trigonal Ba6RhSb2 (P31m), neutral Rh-on-Sb antisite defect (Rh(Sb)), pure-element reservoirs, 27-atom supercell by DFT-r2SCAN (remark: doubtful: it includes the strain energy of another functional's geometry) => formation energy 2.81 eV
orthorhombic Ca2NbN3 (Cmc21), neutral H interstitial (H(i)), pure-element reservoirs, 36-atom supercell by DFT (LDA) (remark: doubtful: it includes the strain energy of another functional's geometry) => formation energy 1.01 eV
monoclinic CdZn7S7Se (Pm), neutral native Cd interstitial (Cd(i)), pure-element reservoirs, 32-atom supercell by DFT-r2SCAN => formation energy 3.63 eV
orthorhombic SrCaAl4O8 (Imm2), neutral native Al interstitial (Al(i)), pure-element reservoirs, 42-atom supercell by DFT-r2SCAN => formation energy 4.31 eV
tetragonal Ca2AgZn4Ge3 (P-4m2), neutral vacant Ca site (Va(Ca)), pure-element reservoirs, 30-atom supercell by DFT-HSE06 (remark: doubtful: it includes the strain energy of another functional's geometry) => formation energy 2.83 eV
orthorhombic Au7AgIn6Sn2 (Pmm2), neutral Ag-on-Sn antisite defect (Ag(Sn)) (next to 2 Ag and 5 Au), pure-element reservoirs, 32-atom supercell by DFT-HSE06 (remark: doubtful: it includes the strain energy of another functional's geometry) => formation energy 0.01 eV
Si3C2Ge (P-4m2), neutral C interstitial, 48-atom cell, from the pure elements by DFT-r2SCAN (remark: doubtful) => formation energy 2.65 eV
tetragonal In3GaSb4 (I-42m), neutral vacant In site (Va(In)) (site 2 of 2), pure-element reservoirs, 40-atom supercell by r2SCAN+D3(BJ)-ATM (remark: doubtful) => formation energy 2.56 eV
orthorhombic FeCo5Al6 (Cmmm), neutral B interstitial (B(i)), pure-element reservoirs, 36-atom supercell by DFT-HSE06 (remark: doubtful: it includes the strain energy of another functional's geometry) => formation energy 3.37 eV
rhombohedral Hf3NbMo2N6 (R3), neutral vacant Hf site (Va(Hf)) (site 1 of 3), pure-element reservoirs, 48-atom supercell by DFT-PBEsol => formation energy 4.36 eV
monoclinic InGa5AlSb7 (Cm), neutral vacant Sb site (Va(Sb)) (site 4 of 7), pure-element reservoirs, 28-atom supercell by PET-OMat-S (machine-learned potential) => formation energy 1.94 eV
hexagonal TiMoCN (P63mc), neutral Mo-on-Ti antisite defect (Mo(Ti)), pure-element reservoirs, 32-atom supercell by DFT-r2SCAN => formation energy 1.07 eV
orthorhombic Nb2Co3Ag (Ama2), neutral Ag-on-Co antisite defect (Ag(Co)) (site 1 of 3), pure-element reservoirs, 36-atom supercell by PET-OMat-S (machine-learned potential) => formation energy 1.16 eV
In8P3As2Sb3 (Cm), neutral In vacancy (site 8 of 8), 48-atom cell, from the pure elements by DFT-r2SCAN (remark: doubtful: it includes the strain energy of another functional's geometry) => formation energy 3.60 eV
tetragonal MgYPd5P2 (P4/mmm), neutral vacant Mg site (Va(Mg)), pure-element reservoirs, 36-atom supercell by DFT-PBEsol => formation energy 3.09 eV
tetragonal La2ZnIn (P4/mmm), neutral vacant In site (Va(In)), pure-element reservoirs, 32-atom supercell by DFT-PBEsol => formation energy 1.54 eV